## amorphous As2Se3, reaction As-As + HCl → As-Cl + H-As of one molecule with one As-As bond, at one 2.5 Å bond picked as typical, with the attacked As bonded to 2 Se and 1 As, and the leaving As to 2 Se and 1 As at angles of 89° and 101° to the bond, with the molecule beside it, before it reacts
r2SCAN+rVV10 results
remark: a learned potential made the glass
net charge on the attacked As by Bader partitioning: 0.30 e
Bader effective charge of the departing As atom: 0.37 e
Bader effective charge of the Cl atom originating from the molecule: -0.43 e
Bader charge on the transferred H atom: 0.32 e